Computed values

crystal, case, theory, remark, Ga 1s XPS binding energy shift (initial-state approximation) referenced to the mean of all Ga sites in the defect-free film [eV], initial-state gallium 1s core-electron binding energy minus that of the same atom without the defect [eV]
am-InGaZnO4, "Ga atom (bonded to 4 O; 3.31 Å from the defect) at an O vacancy (charge +2; the missing O was bonded to 1 In, 1 Ga and 1 Zn; nearest metals Zn at 2.0 Å, Ga at 2.3 Å, In at 2.5 Å, Ga at 3.1 Å and Ga at 3.3 Å)", r2SCAN meta-GGA, "not checked against measurements; a learned potential made the glass; without the cell's charged background, about 0.2 eV higher per unit of positive charge; with the core hole its sign may differ", -0.12, 0.01
amorphous In-Ga-Zn oxide (In:Ga:Zn = 3:1:2), "Ga atom (bonded to 4 O; 2.92 Å from the defect) at interstitial H (charge -1; as a hydroxyl; nearest metals In at 2.7 Å, In at 2.8 Å, In at 2.8 Å, Ga at 2.9 Å and Zn at 3.3 Å)", r2SCAN meta-GGA, "not checked against measurements; a learned potential made the glass; it may ionize in a larger cell; metals trap two of the electrons, and in HSE06 such forms are almost never as stable as charge +1; without the cell's charged background, about 0.2 eV higher per unit of positive charge; with the core hole its sign may differ", 0.00, 0.05
amorphous Ga2O3, "Ga atom (with a share of the trapped electrons; neighbours O at 1.87, 1.96 and 2.02 Å; nearest metal Ga at 2.63 Å; 1.26 Å from the defect) at an O vacancy (charge 0; the missing O was bonded to 2 Ga; nearest metals Ga at 1.3 Å, Ga at 1.6 Å, Ga at 3.0 Å, Ga at 3.5 Å and Ga at 3.7 Å)", r2SCAN meta-GGA, not checked against measurements; a learned potential made the glass; includes a lasting rearrangement of the glass; with the core hole its sign may differ, 0.53, 0.54
amorphous In-Ga-Zn-O (In:Ga:Zn = 1:4:1), "Ga atom (bonded to 6 O; to 5 O without the defect; 3.71 Å from the defect) at an O vacancy (charge +2; the missing O was bonded to 1 In and 2 Ga; nearest metals Ga at 2.1 Å, Ga at 2.3 Å, Ga at 2.5 Å, In at 2.9 Å and Ga at 2.9 Å)", r2SCAN meta-GGA, "not checked against measurements; a learned potential made the glass; without the cell's charged background, about 0.2 eV higher per unit of positive charge; with the core hole its sign may differ", 0.18, 0.14
amorphous In-Ga-Zn oxide (In:Ga:Zn = 2:2:1), "Ga atom (bonded to 4 O; 2.28 Å from the defect) at interstitial H (charge -1; as a hydroxyl; nearest metals Ga at 2.3 Å, Ga at 2.8 Å, In at 2.9 Å, Zn at 2.9 Å and In at 3.3 Å)", r2SCAN meta-GGA, "not checked against measurements; a learned potential made the glass; metals trap two of the electrons, and in HSE06 such forms are almost never as stable as charge +1; includes a lasting rearrangement of the glass; without the cell's charged background, about 0.2 eV higher per unit of positive charge; with the core hole its sign may differ", 0.16, 0.07
amorphous In-Ga-Zn-O (In:Ga:Zn = 2:1:2), "Ga atom (bonded to 5 O; 3.61 Å from the defect) at interstitial H (charge -1; as H on metal; nearest metals Ga at 1.6 Å, Ga at 2.1 Å, Zn at 2.9 Å, Ga at 3.2 Å and Ga at 3.2 Å)", r2SCAN meta-GGA, "not checked against measurements; a learned potential made the glass; usually not the lowest form at this charge; without the cell's charged background, about 0.2 eV higher per unit of positive charge; with the core hole its sign may differ", -0.01, 0.00
amorphous indium gallium oxide with an atomic In:Ga ratio of 3:1, "Ga atom (bonded to 4 O; to 5 O without the defect; 3.23 Å from the defect) at an O vacancy (charge 0; the missing O was bonded to 4 In; nearest metals In at 1.9 Å, In at 2.1 Å, In at 2.3 Å, In at 3.0 Å and Ga at 3.2 Å)", r2SCAN meta-GGA, not checked against measurements; a learned potential made the glass; it may ionize in a larger cell; with the core hole its sign may differ, 0.11, -0.11
amorphous Ga-Zn oxide (Ga:Zn = 5:1), "Ga atom (bonded to 5 O; 3.71 Å from the defect) at an O vacancy (charge +2; the missing O was bonded to 2 Ga and 1 Zn; nearest metals Ga at 2.0 Å, Zn at 2.4 Å, Ga at 2.9 Å, Ga at 3.0 Å and Ga at 3.1 Å)", r2SCAN meta-GGA, "not checked against measurements; a learned potential made the glass; includes a lasting rearrangement of the glass; without the cell's charged background, about 0.2 eV higher per unit of positive charge; with the core hole its sign may differ", 0.06, -0.24
amorphous In-Ga oxide (In:Ga = 1:5), "Ga atom (bonded to 5 O; 3.10 Å from the defect) at interstitial H (charge -1; as H on metal; nearest metals Ga at 1.7 Å, In at 2.3 Å, Ga at 2.5 Å, In at 2.8 Å and In at 3.1 Å)", r2SCAN meta-GGA, "not checked against measurements; a learned potential made the glass; usually not the lowest form at this charge; without the cell's charged background, about 0.2 eV higher per unit of positive charge; with the core hole its sign may differ", -0.11, -0.25
amorphous gallium zinc oxide with an atomic Ga:Zn ratio of 1:2, "Ga atom (neighbours O at 1.79, 1.84 and 1.86 Å; H at 1.65 Å; nearest metal Zn at 2.98 Å; 1.65 Å from the defect) at an O vacancy holding one H (charge +1; as H on metal; the missing O was bonded to 2 Ga and 1 Zn; nearest metals Ga at 1.8 Å, Zn at 1.9 Å, Zn at 2.5 Å, Ga at 3.2 Å and Zn at 3.6 Å)", r2SCAN meta-GGA, "not checked against measurements; a learned potential made the glass; includes a lasting rearrangement of the glass; without the cell's charged background, about 0.2 eV higher per unit of positive charge; with the core hole its sign may differ", 0.13, 0.37
amorphous In-Ga-Zn-O (In:Ga:Zn = 1:3:2), "Ga atom (bonded to 4 O; 3.17 Å from the defect) at an O vacancy holding one H (charge -1; as H on metal; the missing O was bonded to 2 In and 1 Ga; nearest metals Ga at 1.8 Å, In at 1.8 Å, In at 2.0 Å, Ga at 3.2 Å and Ga at 3.2 Å)", r2SCAN meta-GGA, "not checked against measurements; a learned potential made the glass; it may ionize in a larger cell; metals trap two of the electrons, and in HSE06 such forms are almost never as stable as charge +1; without the cell's charged background, about 0.2 eV higher per unit of positive charge; with the core hole its sign may differ", 0.04, 0.05
amorphous In-Ga-Zn oxide (In:Ga:Zn = 4:1:1), "Ga atom (bonded to 5 O; 2.77 Å from the defect) at interstitial H (charge -1; as a hydroxyl; nearest metals Ga at 2.5 Å, In at 2.6 Å, In at 2.7 Å, Ga at 2.8 Å and In at 3.1 Å)", r2SCAN meta-GGA, "not checked against measurements; a learned potential made the glass; metals trap two of the electrons, and in HSE06 such forms are almost never as stable as charge +1; includes a lasting rearrangement of the glass; without the cell's charged background, about 0.2 eV higher per unit of positive charge; with the core hole its sign may differ", 0.10, 0.18